{"compound": "RuCp2 adsorbed on fluorinated bixbyite Y2O3(111), with 9.3 F per nm²", "system": "molecularly adsorbed at 0.52 per nm²", "method": "r2SCAN+rVV10", "remark": "one of several forms of this termination", "surface preparation energy (distortion to the adsorption geometry) [eV]": 0.09, "adsorbate distortion energy [eV]": 0.01, "interaction energy (E_int) of the distorted fragments, adsorbate and surface [eV]": -0.74, "non-local van der Waals contribution to the adsorption energy [eV]": -0.35}
{"compound": "reaction Co(Me-amd)2(g) + 2 SiH4(g) → CoSi2(s) + C2H4(g) + C2H2(g) + 4 HCN(g) + 8 H2(g)", "system": "Me-amd: N,N'-dimethylacetamidinate", "method": "rev-vdW-DF2", "remark": "this method missed its lab check, putting depositions too far uphill", "reaction energy (electronic) [eV]": 7.26, "free energy of reaction, ΔG_r, at 200 °C and a partial pressure of 1 bar for each gas [eV]": -1.05, "free energy of reaction, ΔG_r, at 300 °C and a partial pressure of 1 bar for each gas [eV]": -2.48, "free energy of reaction, ΔG_r, at 400 °C and a partial pressure of 1 bar for each gas [eV]": -3.93}
{"compound": "gaseous GaHF2", "system": "name: difluorohydridogallium", "method": "binary-encounter-Bethe (BEB) theory on G0W0 levels//ωB97X-D3(BJ)", "remark": "this method missed its lab check", "peak total electron-impact ionisation cross-section [Å²]": 5.60}
{"compound": "SiO₂ (amorphous, surface OH: 4.1 nm⁻²)", "system": "band of the bend of OH bonded to Si (mixed with the Si-O stretch of OH bonded to Si; motion of the slab's own bonds; one mode per cell) at the reacting site after the step O-H* + SiHCl3 → O-SiHCl2* + HCl, 1.5 nm² surface cell", "method": "PBEsol", "remark": "not checked against measurements; one small patch, and a learned potential made the glass; the product may have lower forms", "IR intensity per cell with the field normal to the surface [km/mol]": 64}
{"compound": "Si-Si bond oxidation of SiH₃-SiH₃ (silicon cluster model) by HO₂⁻ in aqueous solution", "system": "stepwise oxidation mechanism, +1 explicit H2O, 1 M etchant", "method": "ωB97M-V/SMD//B3LYP-D4", "remark": "this method missed its lab check; with so few waters the separated reactants lie too high, so the etchant seems too reactive", "electronic energy of the reactant complex relative to the isolated reactants [kJ/mol]": -21.8, "ΔE‡_el (separated reactants → TS1, Si-O bond formation) [kJ/mol]": -23.8, "electronic energy of the intermediate relative to separated reactants, bond intact [kJ/mol]": -41.5, "electronic energy of the second transition state relative to the separated reactants (Si-O forms, Si-Si breaks and O-O breaks) [kJ/mol]": -6.7, "product complex (PC) electronic energy relative to infinitely separated reactants [kJ/mol]": -558.5}
{"compound": "m-hafnium(IV) oxide", "system": "P_O, O_3c site, defect charge +1, P relaxed to an interstitial-like position next to the vacated site", "method": "PBEsol", "P self-force constant along the softest principal axis [eV/Å²]": 9.5, "P self-force constant in the principal direction of intermediate stiffness [eV/Å²]": 13.4, "P self-force constant along the stiffest principal axis [eV/Å²]": 25.7}
{"compound": "bare (0001)-oriented Ru", "system": "band of the umbrella of CH3 bonded to N (mixed with the antisymmetric deformation of CH3 bonded to Si; 2 modes per cell) at the reacting site after the step SiMe3* → SiMe2* + Me* (earlier: SiMe3(NMe2) dissociates at its bond to NMe2), 1.0 nm² surface cell", "method": "PBEsol", "remark": "not checked against measurements; the product may have lower forms", "IR intensity per cell with the field normal to the surface [km/mol]": 2.5}
{"compound": "MgZn3Se4", "space_group": "P-43m", "system": "W on Mg's site, an ordered alloy", "method": "HSE06", "ZPL (h⁺ capture at q = +1) [eV]": 1.40, "reorganization energy for hole capture by the q = +1 defect [eV]": 0.47, "mean energy of the phonons coupled to hole capture by a centre of charge +1 [meV]": 22, "lower limit of the Huang-Rhys parameter for hole capture at q = +1": 21.5, "classical activation energy for non-radiative capture of a hole by the defect with charge +1 [eV]": 0.47, "peak emission energy E_em for hole capture at charge +1 (if radiative) [eV]": 0.94}
{"compound": "beta-gallium sesquioxide", "system": "Ca_Ga, 4i lattice site, nearest-neighbour shell of 6 O atoms, mean separation 2.00 Å", "method": "r²SCAN", "number of unpaired electrons in the +1 charge state": 0.0}
{"compound": "reaction Al(CH3CH(CH2)CH3)3Cl* + ZrCl3* → Al(CH3CH(CH2)CH3)2Cl* + Zr(CH3CH(CH2)CH3)Cl3* on Al-terminated D023-ZrAl3(110)", "method": "harmonic transition-state theory on RPBE//rev-vdW-DF2", "200 °C forward rate constant per site at unit coverages, log10(k/s⁻¹)": 3.9, "300 °C forward rate constant per site at unit coverages, log10(k/s⁻¹)": 5.3, "400 °C forward rate constant per site at unit coverages, log10(k/s⁻¹)": 6.3, "log10 of the reverse rate constant in s⁻¹ at 300 °C, per site at unit coverages": 2.6}
{"compound": "bilayer of GaSe-type GaInS2 (S-Ga-In-S from the bottom) on SnSe2 in AbC AccA stacking", "system": "stacking order: bottom → top, anions: uppercase, in-plane lattices: strained to match", "method": "HSE06 on r2SCAN+rVV10 geometries", "remark": "not checked against measurements", "calculated bandgap [eV]": 1.41}
{"compound": "amorphous indium gallium zinc oxide with an atomic ratio of In:Ga:Zn = 1:3:6", "system": "O atom (bonded to 4 Zn; to 1 In and 3 Zn without the defect; 3.14 Å from the defect) at interstitial H (charge -1; as a hydroxyl; nearest metals Ga at 2.5 Å, Zn at 2.7 Å, Ga at 2.8 Å, Zn at 2.9 Å and In at 2.9 Å)", "method": "LAK on r2SCAN geometries", "remark": "such values missed their lab check; a learned potential made the glass; metals trap two of the electrons, and in HSE06 such forms are almost never as stable as charge +1; includes a lasting rearrangement of the glass; the sign means little, as η is near 1", "oxygen-17 quadrupolar coupling C_Q [MHz]": -1.74}
{"compound": "H₂(ads) → 2 H(ads) on acac-covered Mo(110) (1.7 ligands nm⁻²)", "system": "1.75 nm² cell, acac: acetylacetonate", "method": "harmonic transition-state theory on RPBE//rev-vdW-DF2", "remark": "the search may have missed a lower arrangement of the layer", "log10 k_fwd (s⁻¹) at 200 °C": 13.0, "log10 k_fwd (s⁻¹) at 300 °C": 13.1, "log10 k_fwd (s⁻¹) at 400 °C": 13.1, "log10 of the reverse rate constant in s⁻¹ at 300 °C, per site at unit coverages": 2.9, "log10 of the reactive sticking coefficient at 300 °C, neglecting site blocking by the layer": -0.5}
{"compound": "hexagonal La2O3", "space_group": "P-3m1", "system": "Ti on La's site, net spin 0 μB at charge -1 and 1 μB at charge -2", "method": "r²SCAN", "remark": "the spin is unsure; a lower electronic state was found; the host also self-traps holes; such energies were too low in their lab check", "vertical transition energy for radiative hole capture, initial charge state -2 [eV]": 3.21}
{"compound": "gas-phase dissociative ionization e⁻ + PCl2(NHtBu) → PCl2 + NHtBu⁺ (rearranged) + 2 e⁻", "method": "CCSD(T)//ωB97X-D3(BJ)", "remark": "not checked against measurements", "thermochemical threshold at 0 K [eV]": 8.37}
{"compound": "gaseous TiCp(OH)3", "method": "ωB97X-D3(BJ)", "molecular dipole moment [D]": 2.14}
{"compound": "wurtzite AlN", "space_group": "P63mc", "system": "vanadium (V, which isn't a vacancy) on Al's site, charge 0, spin 1, about C3v symmetry, nucleus: N with 3 Al at 1.87 to 1.89 Å and 1 V at 1.97 Å, 1.97 Å from the atom with the most spin, mean of 3 alike", "method": "HSE06", "¹⁴N isotropic hyperfine coupling constant [MHz]": -2.92, "dipolar hyperfine coupling T of ¹⁴N (A∥ = A_iso + 2T) [MHz]": -0.41, "¹⁴N quadrupole coupling constant e²qQ/h [MHz]": -0.21, "η_Q": 0.86, "Voronoi spin population of the atom [electrons]": 0.019, "N_s↑ − N_s↓ in the atom's PAW sphere [electrons]": -0.002}
{"compound": "shorted FeCAP made of (001)-oriented Pca21 Hf₀.₅Zr₀.₅O₂ and (111)-oriented, tantalum-terminated TaN electrodes", "system": "8 cation planes thick, ordered alloy, rock-salt TaN strained to fit the film, abrupt single-domain model, polarization counted from cubic fluorite, with 1/2 H added for each outermost cation at its top interface, at the top electrode", "method": "r2SCAN+rVV10", "remark": "this method missed its lab check; an electrode reconstructed; includes any change in the interface's bonding", "change in electron Schottky barrier height on polarization reversal (P away from minus toward the electrode) [eV]": -0.04, "λ_eff [Å]": -0.003}
{"compound": "Mg/Si co-doped rocksalt Al₀.₇₅Sc₀.₂₅N with 2.08% Mg and 2.08% Si on the cation sites", "system": "zero stress, one Al₃₄Sc₁₂SiMgN₄₈ special quasirandom structure (SQS)", "method": "LDA", "remark": "not checked against measurements", "a-axis lattice constant [Å]": 4.138}
{"compound": "gaseous InH2(OH2)", "system": "name: aquadihydridoindium", "method": "binary-encounter-Bethe (BEB) theory on Hartree-Fock orbitals with an ωB97M-V threshold", "remark": "this method missed its lab check", "peak total electron-impact ionisation cross-section [Å²]": 7.64}
{"compound": "an In vacancy near the interface of Al2O3 on As-terminated In0.5Ga0.5As(001)", "system": "8.4 Å into the In0.5Ga0.5As from interface 2, the lower As-terminated (001) face of In0.5Ga0.5As against Al2O3, at a site bonded to 4 As", "method": "r²SCAN", "remark": "one site in one model; a metastable level in HSE06; the defect moves or rebonds away from this site; not converged with the cell's size; a broken-symmetry spin state; the same calculation in HSE06 missed its lab check", "ε(+1/-1) − E_VBM, In₀.₅Ga₀.₅As [eV]": 0.15}
{"compound": "amorphous In-Zn mixed oxide with a molar In-to-Zn ratio of 2:1", "system": "O atom (bonded to 2 In and 1 Zn; to 2 In and 2 Zn without the defect; 3.45 Å from the defect) at interstitial H (charge -1; as H on metal; nearest metals In at 2.0 Å, In at 2.1 Å, In at 2.8 Å, In at 3.0 Å and Zn at 3.0 Å)", "method": "HSE06 on r2SCAN geometries", "remark": "such values missed their lab check; a learned potential made the glass; usually not the lowest form at this charge; includes a lasting rearrangement of the glass", "oxygen-17 quadrupolar coupling C_Q [MHz]": 3.38}
{"compound": "initially bare InP(110), after adsorbing 2.0 O per nm²", "system": "removal of one surface atom as In(g), 1.47 nm² cell", "method": "r2SCAN+rVV10", "remark": "not checked against measurements; a rebuilt layer, which a real surface needn't reach; an upper bound", "energy required for removal at the least strongly held site found, any ligands being taken from the surface [eV]": 5.36}
{"compound": "the reaction CH3N(CH)CH3* → N(CH3)2* + CH* on Al/Cu-terminated θ-CuAl2(101)", "method": "harmonic transition-state theory on optB88-vdW//rev-vdW-DF2", "remark": "the same calculation in rev-vdW-DF2 missed its lab check on barriers", "log10 k_fwd (s⁻¹) at 200 °C": 5.5, "log10 k_fwd (s⁻¹) at 300 °C": 7.0, "log10 k_fwd (s⁻¹) at 400 °C": 8.1, "log10 of the reverse rate constant in s⁻¹ at 300 °C, per site at unit coverages": 0.4}
{"compound": "amorphous Ga-Zn mixed oxide with a molar Ga-to-Zn ratio of 1:5", "system": "O atom (bonded to 1 Ga and 3 Zn; 3.72 Å from the defect) at interstitial H (charge -1; as a hydroxyl; nearest metals Zn at 2.5 Å, Zn at 2.5 Å, Zn at 3.3 Å, Zn at 3.4 Å and Zn at 3.6 Å)", "method": "LAK on r2SCAN geometries", "remark": "such values missed their lab check; a learned potential made the glass; it may ionize in a larger cell; metals trap two of the electrons, and in HSE06 such forms are almost never as stable as charge +1", "oxygen-17 quadrupolar coupling C_Q [MHz]": 2.12}
{"compound": "Ti(CH₃CH(CH₂)O)(ads) on Ti₅Si₃(0001) (Si/Ti-terminated)", "method": "rev-vdW-DF2", "d_min(Ti_ads-Ti_surf) [Å]": 2.53, "d(Ti_ads–Si_surf), shortest [Å]": 2.59, "d(C_ads–Ti_surf), shortest [Å]": 2.38, "d(H_ads–Ti_surf), shortest [Å]": 2.06, "d(O_ads–Ti_surf), shortest [Å]": 2.03, "maximum C-C bond length within the adsorbate [Å]": 1.57}
{"compound": "4H-SiC", "space_group": "P63mc", "system": "Cl on C's site next to N on C's site, 4H polytype, charge -1, spin 1/2, on the hexagonal site of C and the hexagonal site of C, about C1 symmetry, nucleus: Si with 3 C at 1.83 to 1.84 Å and 1 Cl at 2.43 Å, with the most spin", "method": "HSE06", "remark": "the isotropic part lacks core polarization", "weakest principal silicon-29 hyperfine coupling [MHz]": -56.7, "²⁹Si principal hyperfine coupling constant (intermediate in magnitude) [MHz]": -56.7, "²⁹Si HF tensor principal value A_ii (largest in magnitude) [MHz]": -179}
{"compound": "hafnon (hafnium(IV) silicate)", "system": "B_Si–Hᵢ center, charge 0, atom: B with 3 O at 1.39 to 1.41 Å, part of the defect", "method": "PBEsol ΔSCF on r2SCAN geometries", "remark": "such values missed their lab check, which had only other elements", "B 1s core-level binding energy shift relative to substitutional B on the Si site in charge state -1 [eV]": 0.37}
{"compound": "MgO", "space_group": "Fm-3m", "system": "B on Mg's site next to B on Mg's site, charge +1, spin 1/2, about C2 symmetry, nucleus: Mg with 6 O at 2.00 to 2.15 Å and 1 B at 2.43 Å, 2.43 Å from the atom with the most spin, mean of 2 alike", "method": "PBEsol on HSE06 geometries", "remark": "this charge is never the stable one", "e²qQ/h for ²⁵Mg [MHz]": -5.15, "Voronoi spin population of the atom [electrons]": 0.003}
{"compound": "zinc blende AlN with Sr on 25% of the cation sites and Ge on 25% of the cation sites", "system": "stress-free, one quasi-random Al24Sr12Ge12N48 cell", "method": "r2SCAN+rVV10", "effective coordination number of N": 3.0, "mean bond length around N [Å]": 1.906}
{"compound": "hydroxylated anatase TiO2(001), with 4.7 terminal OH per nm²", "system": "C atom (in C6H16N2Ti; bonded to 3 H and N; 2.2 Å above the adsorbate-free surface's top heavy atom) of the adsorbed product of the step O-H* + O-Ti(NEtMe)3* → (O)2Ti(NEtMe)2* + HNEtMe (earlier: Ti(NEtMe)4 binds at O-H and loses NEtMe as HNEtMe), coverage 0.78 per nm²", "method": "r2SCAN on r2SCAN+rVV10 geometries", "remark": "the real surface's full reconstruction is left out; the product may have lower forms", "net Bader charge of the carbon atom in the ground state [e]": 0.31, "Bader charge on C in the core-hole state, including the charge of the hole [e]": -0.76, "ΔN_Bader of the adsorbate (core-hole state minus ground state, overestimates charge transfer)": 0.14}
{"compound": "(111)-oriented germanium in which every top surface atom carries one H atom", "system": "etch step (*Ge)3Ge(CH3) + H2O(g) → (*Ge)2Ge(CH3)(OH) + *GeH (H2O breaking the Ge-Ge back bond), cell area 1.25 nm²", "method": "transition-state theory on HSE06-D3(BJ)//r2SCAN+rVV10 with a ωB97M-V cluster correction", "remark": "r2SCAN+rVV10 missed its lab check on barriers", "log base 10 of the number of barrier crossings per second per open site from the gas at 25 °C and 1 Torr": -34.1, "log base 10 of the number of barrier crossings per second per open site from the gas at 250 °C and 1 Torr": -18.8, "log base 10 of the number of barrier crossings per second per open site from the gas at 600 °C and 1 Torr": -10.5, "log10 of the rate constant in s⁻¹ for reaction from the adsorbed state at 25 °C": -28.2}